Calculated properties

## low-density a-InGaZnO$_4$ (ρ = 4.75 g/cm³), O atom (bonded to 2 In and 1 Ga; 3.41 Å from the defect) at interstitial H (charge -1; as a hydroxyl; nearest metals In at 2.7 Å, In at 2.8 Å, In at 2.8 Å, Ga at 2.8 Å and Ga at 2.9 Å)
r2SCAN results
remark: not checked against measurements; a learned potential made the glass; it may ionize in a larger cell; metals trap two of the electrons, and in HSE06 such forms are almost never as stable as charge +1; includes a lasting rearrangement of the glass; without the cell's charged background, about 0.2 eV higher per unit of positive charge; with the core hole its sign may differ
O 1s XPS binding energy shift (initial-state approximation) referenced to the mean of all O sites in the defect-free film: -0.48 eV
O 1s binding energy shift without final-state effects, relative to the same atom in the absence of the defect: 0.07 eV